Crystal & Symmetry & Case & Theory & Remark & Substitution energy [eV] \\
\hline
C & Fd-3m & P substituting for C, 1 in 32 & r2SCAN+rVV10 & doubtful: it includes the strain energy of another functional's geometry & 6.20 \\